crystal & space group & system & functional & remark & result \\
\hline
Al(CH$_{3}$)$_{2}$Cl* → Al(CH$_{3}$)Cl* + CH$_{3}$* step on a mixed Al/Ni-terminated NiAl(110) slab carrying 3.2 co-adsorbed PF$_{3}$ per nm² & - & simulation cell of 0.94 nm² in the surface plane & harmonic transition-state theory on rev-vdW-DF2 & this method missed its lab check on clean surfaces' barriers; may be too fast, as any rise to the separated fragments isn't counted & log10 of the reaction probability per collision from the gas (300 °C, if the layer doesn't block it) -2.1 \\
α-cristobalite SiO$_{2}$(101) surface with 4.9 single silanol groups per nm² & - & C atom (in C4H10AlO3; bonded to 2 H, O and C) of the adsorbed product of the step O-AlEt2* + O3 → O-AlEt(OOOEt)* (earlier: AlEt3 monomer binds at O-H and loses Et as C2H6), adsorbed at a surface density of 0.61 × 10¹⁴ per cm² & HSE06 ΔSCF on r2SCAN+rVV10 geometries & its lab check passed, but had no case like this; the product may have lower forms & core-level C 1s binding energy (from the vacuum level of the adsorbate-free surface, calibrated to one measured line) 291.44 eV \\
In-substituted rutile TiO$_{2}$ (16-f.u. supercell, 2 In_Ti, 1 oxygen vacancy) & - & most stable of the configurations considered, sp. gr. P1, a ≤ b (ideal rutile axes), single domain at 0 K, cell fixed at its stress-free shape and volume & DFT (LDA) & the same calculation in r2SCAN+rVV10 missed its lab check; the rutile cell can't hold a distortion that may lower it; undoped rutile TiO2 comes out much too soft & permittivity between fields of ±1 MV/cm (along c) 154; polarization induced by 1 MV/cm (along c, in the stiffer sense) 13.24 μC/cm²; energy density stored at 1 MV/cm (along c, in the stiffer sense) 6.52 J/cm³; polarization induced by 1 MV/cm (along c, in the softer sense) 13.92 μC/cm²; energy density stored at 1 MV/cm (along c, in the softer sense) 6.98 J/cm³ \\
Si & Fd$\bar{3}$m & substitutional Cr on the Si site at the 90° Shockley partial dislocation, Burgers vector 1/6⟨112⟩, line along ⟨110⟩, glide plane (111), core structure: glide set, with the double-period reconstruction, one defect per 15.4 Å of line & DFT (r2SCAN) & not checked against measurements & transition level above the bulk valence band (0/-1, at the core) 0.22 eV; transition level above the bulk valence band (0/-1, in the bulk) 0.77 eV \\
RhCl(PF₃) + H₂S → RhH(SH)Cl(PF₃) (gas phase, oxidative addition) & - & - & transition-state theory with Eckart tunneling on ωB97M-V//ωB97X-D3(BJ) & this method missed its lab check on rates; in ωB97M-V at 300 °C it's limited by collisions, so only an upper bound; part of the path wasn't followed, so the barrier may be higher; needs a change of spin, so may be far slower; another path, which needs no crossing of spins, may set the rate; overstated, as the saddle lies below the reactants; may be far slower at low pressure & log10 of the reaction probability per collision (100 °C, singlet path, high-pressure limit) 0.0; log10 of the reaction probability per collision (200 °C, singlet path, high-pressure limit) 0.0; log10 of the reaction probability per collision (300 °C, singlet path, high-pressure limit) 0.0; log10 of the reaction probability per collision (400 °C, singlet path, high-pressure limit) -0.1 \\
gaseous AlCl2(OCH2CF3) & - & name: dichloro(2,2,2-trifluoroethoxo)aluminium & G0W0@ωB97X-D3(BJ)//ωB97X-D3(BJ) & not checked against measurements & binding energy of occupied level 14 (counted from the highest, with levels of like energy grouped) 18.5 eV; binding energy of occupied level 15 (counted from the highest, with levels of like energy grouped) 20.4 eV; binding energy of occupied level 16 (counted from the highest, with levels of like energy grouped) 21.6 eV; binding energy of occupied level 17 (counted from the highest, with levels of like energy grouped) 23.4 eV; binding energy of occupied level 18 (counted from the highest, with levels of like energy grouped) 24.9 eV; binding energy of occupied level 19 (counted from the highest, with levels of like energy grouped) 25.3 eV \\
amorphous Si$_{2}$N$_{2}$O network & - & reaction Si-N + H2S → Si-SH + H-N of one molecule with one Si-N bond, at one 1.69 Å bond picked as typical, with the attacked Si bonded to 3 N and 1 O, and the leaving N to 3 Si at angles of 121° and 139° to the bond, with the molecule beside it, before it reacts & r2SCAN+rVV10 & a learned potential made the glass; other bonds change too & Bader charge of the attacked Si 3.07 e; Bader charge of the leaving N -2.32 e; Bader charge of the molecule's S -0.26 e; Bader charge of the transferred H 0.04 e \\
a-In–Ga–Zn–O with cation ratio In:Ga:Zn = 1:3:2 & - & Zn atom (with a share of the trapped electrons; neighbours O at 1.99, 2.00 and 2.11 Å; nearest metal Ga at 2.37 Å; 1.74 Å from the defect) at an O vacancy holding one H (charge -1; as H on metal; the missing O was bonded to 2 Ga and 1 Zn; nearest metals Ga at 1.6 Å, Zn at 1.7 Å, Ga at 1.9 Å, Ga at 2.9 Å and Zn at 3.4 Å) & DFT (r2SCAN) & not checked against measurements; a learned potential made the glass; it may ionize in a larger cell; metals trap two of the electrons, and in HSE06 such forms are almost never as stable as charge +1; without the cell's charged background, about 0.2 eV higher per unit of positive charge; with the core hole its sign may differ & initial-state Zn 1s binding-energy shift (relative to its element's mean in the defect-free film) 0.20 eV; initial-state Zn 1s binding-energy shift (relative to the same atom without the defect) 0.28 eV \\
amorphous Ga-Zn oxide (Ga:Zn = 5:1) & - & O atom (neighbours Ga at 1.79 Å (which has 4 O), Ga at 1.88 Å (4 O), Ga at 1.91 Å (5 O)), defect-free, quenched sample 2, 1 eV broadening, energy scale calibrated to ZnO's measured peak & r2SCAN with half a core hole & not checked against measurements; a learned potential made the glass & peak cross-section of the O K-edge absorption (1st of 2 peaks) 1.33 Mb; peak cross-section of the O K-edge absorption (2nd of 2 peaks) 0.90 Mb \\
a-In–Ga–Zn–O with cation ratio In:Ga:Zn = 1:1:4 & - & O atom (bonded to 1 In and 3 Zn; 2.96 Å from the defect) at interstitial H (charge -1; as H on metal; nearest metals Zn at 1.7 Å, In at 2.0 Å, Zn at 2.8 Å, In at 3.3 Å and Zn at 3.4 Å) & HSE06 on r2SCAN geometries & such values missed their lab check; a learned potential made the glass; usually not the lowest form at this charge & quadrupole coupling C_Q of ¹⁷O -3.37 MHz \\
1T-PtSe$_{2}$ monolayer, free-standing, with one top-side Se point vacancy and one Pb atom & - & - & HSE06+rVV10 on r2SCAN+rVV10 geometries & not checked against measurements; may not be converged; assumes that the spin changes freely & barrier to pass through the sheet from where it lands (from above) 3.02 eV; barrier to pass through the sheet from where it lands (from below) 2.12 eV \\
amorphous ternary oxide containing indium and gallium in a mole ratio of 2 to 1 & - & O atom (neighbours In at 2.08 Å (which has 5 O), In at 2.11 Å (5 O), In at 2.18 Å (6 O); 2.24 Å from the defect) at an O vacancy (charge +2; the missing O was bonded to 3 In; nearest metals In at 2.2 Å, In at 2.3 Å, In at 2.5 Å, In at 3.4 Å and In at 3.4 Å) & HSE06 ΔSCF on r2SCAN geometries & not checked against measurements; a learned potential made the glass; without the cell's charged background, about 0.2 eV higher per unit of positive charge & core-level O 1s binding-energy shift (relative to its element's mean in the defect-free film) 0.53 eV \\
a-In–Ga–Zn–O with cation ratio In:Ga:Zn = 1:2:1 & - & O atom (bonded to 3 In and 1 Ga; 3.16 Å from the defect) at an O vacancy (charge 0; the missing O was bonded to 1 In and 2 Ga; nearest metals Ga at 1.5 Å, Ga at 1.8 Å, In at 2.9 Å, In at 2.9 Å and Zn at 3.2 Å) & HSE06 on r2SCAN geometries & such values missed their lab check; a learned potential made the glass & quadrupole coupling C_Q of ¹⁷O 3.25 MHz \\
O vacancy near the interface of m-HfO$_{2}$(001) on a-SiO$_{2}$ & - & defect depth 5.9 Å from interface 1, host m-HfO$_{2}$ & TASK & one site in one model; the same calculation in HSE06 missed its lab check & transition level above valence band of monoclinic HfO2 (+2/+1) 3.26 eV; transition level above valence band of monoclinic HfO2 (+1/0) 3.75 eV; transition level above valence band of monoclinic HfO2 (0/-1) 5.12 eV; transition level above valence band of monoclinic HfO2 (-1/-2) 5.19 eV \\
gaseous AlH(iPr) & - & name: hydrido(isopropyl)aluminium & G0W0@ωB97X-D3(BJ)//ωB97X-D3(BJ) & not checked against measurements & binding energy of occupied level 7 (counted from the highest, with levels of like energy grouped) 13.0 eV; binding energy of occupied level 8 (counted from the highest, with levels of like energy grouped) 13.8 eV; binding energy of occupied level 9 (counted from the highest, with levels of like energy grouped) 14.2 eV; binding energy of occupied level 10 (counted from the highest, with levels of like energy grouped) 15.3 eV; binding energy of occupied level 11 (counted from the highest, with levels of like energy grouped) 15.7 eV; binding energy of occupied level 12 (counted from the highest, with levels of like energy grouped) 19.1 eV \\
CaSi & Cmcm & carbon-vacancy pair (C$_{\mathrm{i}}$–v$_{\mathrm{Ca}}$), in a hole beside the vacant site & DFT (r2SCAN) & - & relaxation volume (192-site supercell) 17.9 Å³; distance from the defect atom to the nearest Si atom 1.74 Å; distance from the C defect atom to the center of the vacant site 3.32 Å; Bader charge of the C defect atom -2.59 e \\
loss of one H atom from adsorbed CH$_{3}$CH$_{2}$I to the Rh(111) surface, leaving CH$_{2}$CH$_{2}$I* and H*, at a CH$_{2}$CHCH$_{2}$ precoverage of 3.0 per nm² & - & simulation cell of 1.01 nm² in the surface plane & RPBE//rev-vdW-DF2 & the layer rearranges into a higher form than its reference, and a lower one may exist; an adsorbed state may be short-lived & reverse activation barrier from the separately adsorbed products 0.57 eV \\
gaseous TeH(OtBu)⁻ & - & doublet, anion of: (tert-butoxo)hydridotellurium & ωB97X-D3(BJ) & - & Hirshfeld charge on the Te atom -0.34 e; Hirshfeld charge on the lone H on the central Te -0.04 e; Hirshfeld charge on the tert-butoxo ligand -0.62 e; Hirshfeld spin population on the Te atom 0.67; Hirshfeld spin population on the lone H on the central Te 0.01; Hirshfeld spin population on the tert-butoxo ligand 0.32 \\
aqueous conversion of [In(C3H4N2)3(H2O)3]³⁺ (octahedral, singlet, ligand bound by 3 ring N, protonated at ring N ×3) to [In(C3H4N2)3(H2O)2]³⁺ (trigonal bipyramidal, singlet, ligand bound by 3 ring N, protonated at ring N ×3) & - & balanced by liquid water; ligand, in any protonation state: imidazole & ωB97M-V/SMD//B3LYP-D4 with no outer waters & not checked against measurements & standard Gibbs energy change at 25 °C 19.4 kJ/mol \\
the Ni adatom on Ni/Si-terminated δ-Ni2Si(101) & - & ideal cut, lowest-energy termination & DFT-PBEsol & the same calculation in r2SCAN missed its lab check on pure metals' adatoms; a lower path may exist; uses lower magnetic states in which it wasn't relaxed & migration barrier (across [010]) 1.51 eV; activation energy of diffusion, formation plus migration (across [010], stoichiometric crystal at 300 °C) 2.16 eV \\
initially bare Mo(110), then modified (added Cl: 4.8 per nm²) & - & recoil ejection of Mo from the surface, kick along the outward normal to the Mo atom, which has 10 Mo-Mo and 2 Mo-Cl bonds to the surface and lies 1.82 Å below the highest atom, 0.84 nm² cell at 0 K, one trajectory after a recoil of 9.989 eV & r2SCAN molecular dynamics & - & force pulling the Mo back (at 13.31 fs) 5.39 eV/Å; force pulling the Mo back (at 25.01 fs) 5.42 eV/Å; force pulling the Mo back (at 42.11 fs) 2.31 eV/Å; force pulling the Mo back (at 62.17 fs) 1.85 eV/Å; force pulling the Mo back (at 85.78 fs) 1.64 eV/Å; force pulling the Mo back (at 112.5 fs) 1.27 eV/Å \\
Co_i in amorphous Ta$_{3}$N$_{5}$ & - & q = +2, ensemble mean over amorphous models, lowest-energy site in each & DFT (r2SCAN) & this method missed its lab check; a learned potential made the glass & distance from Co to its nearest atom 2.01 Å \\
a free-standing (011) film of 8 cation layers cut from polar orthorhombic (Pca21) ZrO2 & - & polar axis c, with 1 × (OH⁻ added on the positive face and H⁺ added on the negative face) per 38 Å² cell & HSE06 on r2SCAN+rVV10 geometries & not checked against measurements; the bare film is only metastable & energy change from the bare film (per pair of charges put on the faces, taking up H2O, negative if favorable) -2.451 eV \\
a-In–Ga–Zn–O with cation ratio In:Ga:Zn = 2:1:2 & - & In atom (bonded to 5 O; 2.85 Å from the defect) at interstitial H (charge -1; as a hydroxyl; nearest metals Zn at 2.6 Å, In at 2.6 Å, In at 2.9 Å, In at 2.9 Å and In at 3.0 Å) & DFT (r2SCAN) & not checked against measurements; a learned potential made the glass; it may ionize in a larger cell; metals trap two of the electrons, and in HSE06 such forms are almost never as stable as charge +1; without the cell's charged background, about 0.2 eV higher per unit of positive charge; with the core hole its sign may differ & initial-state In 1s binding-energy shift (relative to its element's mean in the defect-free film) -0.23 eV; initial-state In 1s binding-energy shift (relative to the same atom without the defect) -0.50 eV \\
HfSSe over HfSe$_{2}$ (S, Hf and Se planes from the bottom up) under AbC AbC-to-AbC BcA sliding & - & sites labeled bottom to top, uppercase for anions and lowercase for cations, strained to the same lattice parameter & rev-vdW-DF2 & not checked against measurements; sensitive to the choice of valence shells & interlayer binding energy (in AbC AbC stacking) 19.33 meV/Å²; sliding barrier (out of AbC AbC stacking) 31.48 meV per unit cell; sliding barrier per area (out of AbC AbC stacking) 2.650 meV/Å²; sliding barrier (out of AbC BcA stacking) 2.97 meV per unit cell; peak interlayer shear stress (out of AbC AbC stacking) 481 MPa \\
clean Al(111) surface & - & band of the Al-Cl stretch of Cl bonded to Al (one mode per cell) at the reacting site before the step MoCl4* → MoCl3* + Cl* (earlier: MoCl5 dissociates at its bond to Cl), lateral cell size 1.1 nm² & rev-vdW-DF2 & not checked against measurements & infrared intensity (per cell, field normal to the surface) 12 km/mol \\
β-Si$_{3}$N$_{4}$(0001) with 6.0 NH$_{2}$/nm² and 6.0 NH/nm² & - & band of the antisymmetric N-H stretch of hydrogen-bonded NH2 bonded to Si (one mode per cell) at the reacting site after the step N-H* + Ru(EtCp)(dmpd) → N-Ru(EtCp)* + Hdmpd (dmpd = 2,4-dimethylpentadienyl), lateral cell size 1.5 nm² & r2SCAN+rVV10 & the product may have lower forms & mean length of the stretching bonds 1.012 Å; Cartesian force constant between the bond's two atoms (along the bond) 41.3 eV/Å²; hydrogen-bond length from H to N 2.14 Å \\
intermetallic Mo$_{3}$Al & No. 223 & substitutional Bi on the Al site & DFT (r2SCAN) & - & Bader charge of Bi -0.51 e; magnetic moment of Bi 0 μB; relaxation volume 9.0 Å³; shortest Bi-Mo distance 2.84 Å \\
rhenium adatom on a free-standing trigonal-prismatic (2H) MoS$_{2}$ monolayer & - & - & hybrid DFT (HSE06) & the same atoms are lower as another defect; such sites, shapes and spins missed their lab check & height of the Re atom above the sheet's outer atomic plane (charge +1) 1.91 Å; Bader charge of the Re atom (charge +1) 0.71 e; net spin moment (charge 0) 1 μB; distance from the Re atom to its nearest neighbour, S (charge 0) 2.26 Å; Bader charge of the Re atom (charge 0) 0.60 e; net spin moment (charge -1) 0.0 μB \\
Zn at the Ir/TiN coincidence phase boundary with (111) planes facing each other and Ti-terminated TiN & - & 1.02 nm² of interface per solute atom, surface cell ratio 16:13, relative rotation 13.9°, residual TiN strain 0.8% / 0.8% & DFT-PBEsol & not checked against measurements; an idealized interface, with no sites tried inside the TiN & segregation energy from a substitutional site in bulk Ir (negative if bound) (most stable site) -0.18 eV \\
alpha-Al$_{2}$O$_{3}$ & - & fluorine-magnesium pair (FO–MgAl), charge -1, spin 1/2, about C1 symmetry, nucleus: Mg with 1 F at 1.94 Å and 5 O at 1.95 to 2.16 Å, part of the defect, 3.49 Å from the atom with the most spin & PBEsol on HSE06 geometries & this charge is never the stable one; the isotropic part lacks core polarization & isotropic ²⁵Mg hyperfine coupling a -12.7 MHz; axial ²⁵Mg hyperfine coupling b (A∥ = a + 2b) -0.72 MHz \\
the aqueous cleavage of the Hf-N bond of Hf(NH2)3-NHHf(NH2)3 (a cluster model of a nitrogen-rich nitride of Hf) by F⁻ & - & 3 further explicit waters, etchant at 1 mol/L, an alternative to the lowest path found, a path on which the metal first binds the new group & PBE0-D3(BJ)/SMD//B3LYP-D4 & this method missed its lab check; rough, as a constrained structure stands in for a saddle; the metal has fewer neighbors than in many solids, so may react far more easily than its film; the metal may hold too few waters; ωB97M-V's barriers on metals are below measured ones; forms with a further bridge, which can be much lower, were left out & Gibbs energy barrier at 25 °C (largest rise from the reactants or any minimum reached first) 56.3 kJ/mol \\